{"compound": "GaAlS2Te", "space_group": "P43", "method": "PET-MAD-S 1.6 (machine-learned potential)", "formation energy [eV per atom]": -0.90}
{"compound": "ilmenite-type ZnGeO3", "space_group": "R-3", "system": "+1.5% shear strain between [1-100] and [0001]", "method": "HSE06", "remark": "doubtful", "hole mass (harmonic mean over directions) [m_e]": 2.180}
{"compound": "PdPt5", "space_group": "C2/m", "system": "at 5 GPa", "method": "r²SCAN", "volume [Å³ per atom]": 15.0}
{"compound": "O", "space_group": "P42/mnm", "method": "r2SCAN+D3(BJ)", "largest spin moment on one atom [μB]": 0.832, "median energy of the optical transitions [eV]": 15.07}